Simulation summary

bare Al(111), band of the antisymmetric C-H stretch of CH3 bonded to N (mixed with the symmetric C-H stretch of CH3 bonded to N; the lower in wavenumber of 2 such; 6 modes per cell) at the reacting site after the step Hf(NMe2)4 → Hf(NMe2)3* + NMe2*, 1.1 nm² cell | r²SCAN+rVV10 (remark: such values missed their lab check in r2SCAN+rVV10; the product may have lower forms) | position of the band's lowest-lying mode in the harmonic approximation: 2925 cm-1 | harmonic wave number of the uppermost mode in the band: 2986 cm-1
SiCl4* → SiCl3* + Cl* (MnP-type RhSi(011), b < a < c, Si-terminated, precovered with 12.6 Si nm⁻²), A = 1.58 nm² | r²SCAN+rVV10//rev-vdW-DF2 (remark: the same calculation in rev-vdW-DF2 missed its lab check on clean surfaces' barriers; the search may have missed a lower arrangement of the layer; the saddle is mainly another motion than the bond's breaking) | activation energy from the adsorbed reactant: 0.56 eV | apparent activation barrier, referenced to the gas-phase reactant: 0.11 eV